First-principles data

## cadmium tin selenide (CdSn4Se5) (I4/m), (100) facet, t_film = 9.3 Å
HISS results
theoretical smallest direct gap: 1.640 eV